formula  space group  system  functional  remark  result
α-cristobalite SiO<sub>2</sub>(101) with single silanols (one OH per surface Si) at 4.9 per nm²  -  reaction O-TaCl4* + AlMe3 → O-TaMeCl3* + AlMe2Cl (ligand swap with a co-reactant; following O-H* + TaCl5 → O-TaCl4* + HCl; the grafted Ta is bonded to one O and one OH of the surface), 1.63 nm² cell  RPBE//r²SCAN+rVV10  not checked against measurements  E<sub>a</sub> (relative to the adsorbed state) 0.26 eV; relative energy of the transition state (zero = separated reactants) 0.05 eV; barrier for the back reaction of the adsorbed products 0.65 eV; E<sub>a</sub>,overall incl. desorption (largest energy increase from any state to a later one) 0.26 eV
cubic Al (aluminium)  Fm-3m  cleavage along a (111) plane doped with Zr at Al sites, 3.63 Zr per nm² or 1 per 4 primitive cells of the plane, neutral cell, cut between atomic planes 2.30 Å apart  r2SCAN  -  tensile stress across the cleavage plane when rigidly opened by 2.2 Å 2.84 GPa
tetragonal Ru<sub>2</sub>Al<sub>3</sub>  I4/mmm  anti-site disordering, long-range order parameter 0.50, where 1 is ordered and 0 random  PBEsol  a cell changed shape, which a film might not allow  density 6.73 g/cm^3; relative volume difference from the pristine crystal with the same number of sites (uncertain by 0.5 percentage points or more) 3.6 %
Co at a (11-21)[1-100] STGB in hcp Ru  -  substituting for Ru, 4.77 solute atoms per nm²  LDA + Landauer transport  the same calculation in r2SCAN missed its lab check on pure metals' clean boundaries; what a magnetic solute adds depends strongly on the functional; the functionals differ on the solute's moment; may not be converged; its magnetic state is unsure  RA of the spin-up channel alone 0.861 fΩ m²; RA_↓ 0.861 fΩ m²